Calculated properties

PBEsol ΔSCF on r2SCAN+rVV10 geometries predicts that a surface W atom (bonded to 10 W, and to O and Cl of the adsorbate; 0.1 Å above the adsorbate-free surface's top heavy atom) beside intact adsorbed MoO2Cl2 on bare W(110) (coverage 0.88 per nm²) (remark: its lab check passed, but had no case like this; partly dissociated, with a bond stretched by over 18%; at best metastable, as a reacted form is lower) has a W 4f7/2 binding energy (referenced to the Fermi level, calibrated to one measured line) of 31.67 eV and a binding energy offset of the tungsten 4f7/2 photoemission peak from the substrate's own peak of 0.28 eV.